[LDA] cubic VC, at p = 15 GPa: computed band gap = 0.00 eV; vs observed: VC (NaCl type, Fm-3m) at ambient pressure: band gap 0 eV (a metal, no gap)
[rev-vdW-DF2] monoclinic SnPtTe4 in P2/m, no. 10, +1% uniaxial strain parallel to [010]: computed band gap = 0.00 eV